{"compound": "AgPS", "space_group": "Pnma", "system": "holes", "method": "r2SCAN + SOC", "remark": "The undoped crystal's own electrons and holes change the coefficient by 10 μV/K or more up to 10¹⁹ per cm³ at 600 K and up to 10²⁰ at 900 K, and the second set's often at heavier doping and lower temperature too. Those values, of which some even have their sign reversed, hang on the gap, and on giving electrons and holes the same relaxation time. r2SCAN usually makes a gap too narrow. HSE06 gives these bands a gap of 0.89 eV", "Seebeck coefficient at 600 K (doping 1e+18 per cm³) [μV/K]": -1, "Seebeck coefficient at 600 K (doping 1e+19 per cm³) [μV/K]": 253, "Seebeck coefficient at 600 K (doping 1e+20 per cm³) [μV/K]": 146, "Seebeck coefficient at 600 K (doping 1e+21 per cm³) [μV/K]": 51}
{"compound": "CaAg2SnS4", "space_group": "I-42m", "system": "holes", "method": "r2SCAN + SOC", "Seebeck coefficient at 600 K (doping 1e+18 per cm³) [μV/K]": 737, "Seebeck coefficient at 600 K (doping 1e+19 per cm³) [μV/K]": 539, "Seebeck coefficient at 600 K (doping 1e+20 per cm³) [μV/K]": 345, "Seebeck coefficient at 600 K (doping 1e+21 per cm³) [μV/K]": 175}
{"compound": "Be4Si2O7(OH)2", "space_group": "Cmc21", "system": "holes", "method": "r2SCAN + SOC", "Seebeck coefficient at 600 K (doping 1e+18 per cm³) [μV/K]": 796, "Seebeck coefficient at 600 K (doping 1e+19 per cm³) [μV/K]": 598, "Seebeck coefficient at 600 K (doping 1e+20 per cm³) [μV/K]": 399, "Seebeck coefficient at 600 K (doping 1e+21 per cm³) [μV/K]": 201}
{"compound": "BiAlO3", "space_group": "Pcca", "system": "electrons", "method": "HSE06 + SOC", "Seebeck coefficient at 600 K (doping 1e+18 per cm³) [μV/K]": -473, "Seebeck coefficient at 600 K (doping 1e+19 per cm³) [μV/K]": -278, "Seebeck coefficient at 600 K (doping 1e+20 per cm³) [μV/K]": -111}
{"compound": "Cu2ZnSiTeSe3", "space_group": "Cm", "system": "electrons", "method": "HSE06 + SOC", "Seebeck coefficient at 600 K (doping 1e+18 per cm³) [μV/K]": -409, "Seebeck coefficient at 600 K (doping 1e+19 per cm³) [μV/K]": -231, "Seebeck coefficient at 600 K (doping 1e+20 per cm³) [μV/K]": -101}
{"compound": "Hg2CdS3", "space_group": "Cmc21", "system": "electrons", "method": "HSE06 + SOC", "Seebeck coefficient at 600 K (doping 1e+18 per cm³) [μV/K]": -298, "Seebeck coefficient at 600 K (doping 1e+19 per cm³) [μV/K]": -129}
{"compound": "AgCd2GaTe4", "space_group": "I-42m", "system": "electrons", "method": "r2SCAN + SOC", "Seebeck coefficient at 600 K (doping 1e+18 per cm³) [μV/K]": -280, "Seebeck coefficient at 600 K (doping 1e+19 per cm³) [μV/K]": -118, "Seebeck coefficient at 600 K (doping 1e+20 per cm³) [μV/K]": -60}
{"compound": "barium metagermanate", "space_group": "P212121", "system": "holes", "method": "HSE06 + SOC", "remark": "The holes are so heavy that they may hop rather than move in bands, which the calculation assumes", "Seebeck coefficient at 600 K (doping 1e+18 per cm³) [μV/K]": 853, "Seebeck coefficient at 600 K (doping 1e+19 per cm³) [μV/K]": 655, "Seebeck coefficient at 600 K (doping 1e+20 per cm³) [μV/K]": 457, "Seebeck coefficient at 600 K (doping 1e+21 per cm³) [μV/K]": 259}
{"compound": "Rb2CuCl3", "space_group": "Pnma", "system": "electrons", "method": "r2SCAN + SOC", "Seebeck coefficient at 600 K (doping 1e+18 per cm³) [μV/K]": -479, "Seebeck coefficient at 600 K (doping 1e+19 per cm³) [μV/K]": -284, "Seebeck coefficient at 600 K (doping 1e+20 per cm³) [μV/K]": -116}
{"compound": "half-Heusler TaCoSn", "space_group": "F-43m", "system": "holes", "method": "r2SCAN + SOC", "remark": "The undoped crystal's own electrons and holes change the coefficient by 10 μV/K or more up to 10¹⁸ per cm³ at 900 K, and the second set's often at heavier doping and lower temperature too. Those values hang on the gap, and on giving electrons and holes the same relaxation time. HSE06 gives these bands a gap of 1.44 eV", "Seebeck coefficient at 600 K (doping 1e+18 per cm³) [μV/K]": 826, "Seebeck coefficient at 600 K (doping 1e+19 per cm³) [μV/K]": 628, "Seebeck coefficient at 600 K (doping 1e+20 per cm³) [μV/K]": 430, "Seebeck coefficient at 600 K (doping 1e+21 per cm³) [μV/K]": 240}
{"compound": "CuPtAsS2", "space_group": "Cmc21", "system": "holes", "method": "HSE06 + SOC", "Seebeck coefficient at 600 K (doping 1e+18 per cm³) [μV/K]": 261, "Seebeck coefficient at 600 K (doping 1e+19 per cm³) [μV/K]": 302, "Seebeck coefficient at 600 K (doping 1e+20 per cm³) [μV/K]": 130, "Seebeck coefficient at 600 K (doping 1e+21 per cm³) [μV/K]": 68}
{"compound": "ordered BaTe0.2S0.8", "space_group": "C2/m", "system": "holes", "method": "r2SCAN + SOC", "Seebeck coefficient at 600 K (doping 1e+18 per cm³) [μV/K]": 629, "Seebeck coefficient at 600 K (doping 1e+19 per cm³) [μV/K]": 431, "Seebeck coefficient at 600 K (doping 1e+20 per cm³) [μV/K]": 239, "Seebeck coefficient at 600 K (doping 1e+21 per cm³) [μV/K]": 67}
{"compound": "W3MoSe6S2", "space_group": "P3m1", "system": "holes", "method": "HSE06 + SOC", "Seebeck coefficient at 600 K (doping 1e+18 per cm³) [μV/K]": 552, "Seebeck coefficient at 600 K (doping 1e+19 per cm³) [μV/K]": 357, "Seebeck coefficient at 600 K (doping 1e+20 per cm³) [μV/K]": 171, "Seebeck coefficient at 600 K (doping 1e+21 per cm³) [μV/K]": 55}
{"compound": "Cs3GeF7", "space_group": "P4/mbm", "system": "electrons", "method": "r2SCAN + SOC", "Seebeck coefficient at 600 K (doping 1e+18 per cm³) [μV/K]": -508, "Seebeck coefficient at 600 K (doping 1e+19 per cm³) [μV/K]": -312, "Seebeck coefficient at 600 K (doping 1e+20 per cm³) [μV/K]": -135}
{"compound": "vanadium dioxide fluoride", "space_group": "Pnma", "system": "holes", "method": "r2SCAN + SOC", "Seebeck coefficient at 600 K (doping 1e+18 per cm³) [μV/K]": 780, "Seebeck coefficient at 600 K (doping 1e+19 per cm³) [μV/K]": 581, "Seebeck coefficient at 600 K (doping 1e+20 per cm³) [μV/K]": 383, "Seebeck coefficient at 600 K (doping 1e+21 per cm³) [μV/K]": 187}
{"compound": "tetragonal Na3PS4", "space_group": "P-421c", "system": "electrons", "method": "r2SCAN + SOC", "Seebeck coefficient at 600 K (doping 1e+18 per cm³) [μV/K]": -524, "Seebeck coefficient at 600 K (doping 1e+19 per cm³) [μV/K]": -328, "Seebeck coefficient at 600 K (doping 1e+20 per cm³) [μV/K]": -148, "Seebeck coefficient at 600 K (doping 1e+21 per cm³) [μV/K]": -46}
{"compound": "MgCd2S3", "space_group": "Imm2", "system": "electrons", "method": "HSE06 + SOC", "Seebeck coefficient at 600 K (doping 1e+18 per cm³) [μV/K]": -388, "Seebeck coefficient at 600 K (doping 1e+19 per cm³) [μV/K]": -199, "Seebeck coefficient at 600 K (doping 1e+20 per cm³) [μV/K]": -64}
{"compound": "1T-SnSe2", "space_group": "P-3m1", "system": "holes", "method": "r2SCAN + SOC", "remark": "The undoped crystal's own electrons and holes change the coefficient by 10 μV/K or more up to 10¹⁸ per cm³ at 600 K and up to 10¹⁹ at 900 K, and the second set's often at heavier doping and lower temperature too. Those values, of which some even have their sign reversed, hang on the gap, and on giving electrons and holes the same relaxation time. r2SCAN usually makes a gap too narrow. HSE06 gives these bands a gap of 1.21 eV", "Seebeck coefficient at 600 K (doping 1e+18 per cm³) [μV/K]": 715, "Seebeck coefficient at 600 K (doping 1e+19 per cm³) [μV/K]": 534, "Seebeck coefficient at 600 K (doping 1e+20 per cm³) [μV/K]": 338, "Seebeck coefficient at 600 K (doping 1e+21 per cm³) [μV/K]": 156}
{"compound": "Mg2HfO4", "space_group": "Fd-3m", "system": "electrons", "method": "r2SCAN + SOC", "Seebeck coefficient at 600 K (doping 1e+18 per cm³) [μV/K]": -466, "Seebeck coefficient at 600 K (doping 1e+19 per cm³) [μV/K]": -272, "Seebeck coefficient at 600 K (doping 1e+20 per cm³) [μV/K]": -105}
{"compound": "SbP3O9", "space_group": "Cc", "system": "holes", "method": "r2SCAN + SOC", "remark": "The holes are so heavy that they may hop rather than move in bands, which the calculation assumes", "Seebeck coefficient at 600 K (doping 1e+18 per cm³) [μV/K]": 783, "Seebeck coefficient at 600 K (doping 1e+19 per cm³) [μV/K]": 584, "Seebeck coefficient at 600 K (doping 1e+20 per cm³) [μV/K]": 385, "Seebeck coefficient at 600 K (doping 1e+21 per cm³) [μV/K]": 183}
{"compound": "YWN3", "space_group": "R3c", "system": "holes", "method": "HSE06 + SOC", "Seebeck coefficient at 600 K (doping 1e+18 per cm³) [μV/K]": 783, "Seebeck coefficient at 600 K (doping 1e+19 per cm³) [μV/K]": 585, "Seebeck coefficient at 600 K (doping 1e+20 per cm³) [μV/K]": 388, "Seebeck coefficient at 600 K (doping 1e+21 per cm³) [μV/K]": 201}
{"compound": "Ba2CaB6O12", "space_group": "R-3c", "system": "holes", "method": "HSE06 + SOC", "Seebeck coefficient at 600 K (doping 1e+18 per cm³) [μV/K]": 760, "Seebeck coefficient at 600 K (doping 1e+19 per cm³) [μV/K]": 561, "Seebeck coefficient at 600 K (doping 1e+20 per cm³) [μV/K]": 362, "Seebeck coefficient at 600 K (doping 1e+21 per cm³) [μV/K]": 160}
{"compound": "MgB9N", "space_group": "R-3m", "system": "electrons", "method": "r2SCAN + SOC", "Seebeck coefficient at 600 K (doping 1e+18 per cm³) [μV/K]": -584, "Seebeck coefficient at 600 K (doping 1e+19 per cm³) [μV/K]": -387, "Seebeck coefficient at 600 K (doping 1e+20 per cm³) [μV/K]": -201, "Seebeck coefficient at 600 K (doping 1e+21 per cm³) [μV/K]": -78}
{"compound": "Sr3Sn2O7", "space_group": "Cmcm", "system": "electrons", "method": "HSE06 + SOC", "Seebeck coefficient at 600 K (doping 1e+18 per cm³) [μV/K]": -469, "Seebeck coefficient at 600 K (doping 1e+19 per cm³) [μV/K]": -274, "Seebeck coefficient at 600 K (doping 1e+20 per cm³) [μV/K]": -108}
{"compound": "BaBiBS4", "space_group": "C2/m", "system": "holes", "method": "r2SCAN + SOC", "Seebeck coefficient at 600 K (doping 1e+18 per cm³) [μV/K]": 639, "Seebeck coefficient at 600 K (doping 1e+19 per cm³) [μV/K]": 441, "Seebeck coefficient at 600 K (doping 1e+20 per cm³) [μV/K]": 249, "Seebeck coefficient at 600 K (doping 1e+21 per cm³) [μV/K]": 91}
{"compound": "Ba2Mg2P3", "space_group": "C2/m", "system": "electrons", "method": "r2SCAN + SOC", "remark": "The undoped crystal's own electrons and holes change the coefficient by 10 μV/K or more up to 10¹⁸ per cm³ at 600 K and up to 10¹⁹ at 900 K, and the second set's often at heavier doping and lower temperature too. Those values hang on the gap, and on giving electrons and holes the same relaxation time. r2SCAN usually makes a gap too narrow. HSE06 gives these bands a gap of 0.94 eV", "Seebeck coefficient at 600 K (doping 1e+18 per cm³) [μV/K]": -486, "Seebeck coefficient at 600 K (doping 1e+19 per cm³) [μV/K]": -397, "Seebeck coefficient at 600 K (doping 1e+20 per cm³) [μV/K]": -202, "Seebeck coefficient at 600 K (doping 1e+21 per cm³) [μV/K]": -39}
{"compound": "GST-124", "space_group": "R3m", "system": "electrons", "method": "HSE06 + SOC", "Seebeck coefficient at 600 K (doping 1e+18 per cm³) [μV/K]": 16, "Seebeck coefficient at 600 K (doping 1e+19 per cm³) [μV/K]": -6, "Seebeck coefficient at 600 K (doping 1e+20 per cm³) [μV/K]": -64, "Seebeck coefficient at 600 K (doping 1e+21 per cm³) [μV/K]": -92}
{"compound": "Sr4RhTaO8", "space_group": "Cmmm", "system": "holes", "method": "r2SCAN + SOC", "Seebeck coefficient at 600 K (doping 1e+18 per cm³) [μV/K]": 739, "Seebeck coefficient at 600 K (doping 1e+19 per cm³) [μV/K]": 541, "Seebeck coefficient at 600 K (doping 1e+20 per cm³) [μV/K]": 343, "Seebeck coefficient at 600 K (doping 1e+21 per cm³) [μV/K]": 150}
{"compound": "AgGaSnTe4", "space_group": "I-4", "system": "holes", "method": "r2SCAN + SOC", "remark": "The undoped crystal's own electrons and holes change the coefficient by 10 μV/K or more up to 10¹⁹ per cm³ at 900 K, and the second set's often at heavier doping and lower temperature too. Those values hang on the gap, and on giving electrons and holes the same relaxation time. r2SCAN usually makes a gap too narrow. HSE06 gives these bands a gap of 0.96 eV", "Seebeck coefficient at 600 K (doping 1e+18 per cm³) [μV/K]": 489, "Seebeck coefficient at 600 K (doping 1e+19 per cm³) [μV/K]": 310, "Seebeck coefficient at 600 K (doping 1e+20 per cm³) [μV/K]": 175, "Seebeck coefficient at 600 K (doping 1e+21 per cm³) [μV/K]": 82}
{"compound": "Hf2Pt2GaSb", "space_group": "I-42d", "system": "holes", "method": "r2SCAN + SOC", "remark": "The undoped crystal's own electrons and holes change the coefficient by 10 μV/K or more up to 10¹⁸ per cm³ at 900 K, and the second set's often at heavier doping and lower temperature too. Those values hang on the gap, and on giving electrons and holes the same relaxation time. HSE06 gives these bands a gap of 1.20 eV", "Seebeck coefficient at 600 K (doping 1e+18 per cm³) [μV/K]": 630, "Seebeck coefficient at 600 K (doping 1e+19 per cm³) [μV/K]": 432, "Seebeck coefficient at 600 K (doping 1e+20 per cm³) [μV/K]": 240, "Seebeck coefficient at 600 K (doping 1e+21 per cm³) [μV/K]": 84}
{"compound": "LaScGe2O7", "space_group": "C2", "system": "holes", "method": "r2SCAN + SOC", "Seebeck coefficient at 600 K (doping 1e+18 per cm³) [μV/K]": 774, "Seebeck coefficient at 600 K (doping 1e+19 per cm³) [μV/K]": 575, "Seebeck coefficient at 600 K (doping 1e+20 per cm³) [μV/K]": 378, "Seebeck coefficient at 600 K (doping 1e+21 per cm³) [μV/K]": 185}
{"compound": "Ag2ZnGeTe4", "space_group": "I-4", "system": "holes", "method": "HSE06 + SOC", "Seebeck coefficient at 600 K (doping 1e+18 per cm³) [μV/K]": 507, "Seebeck coefficient at 600 K (doping 1e+19 per cm³) [μV/K]": 317, "Seebeck coefficient at 600 K (doping 1e+20 per cm³) [μV/K]": 157, "Seebeck coefficient at 600 K (doping 1e+21 per cm³) [μV/K]": 56}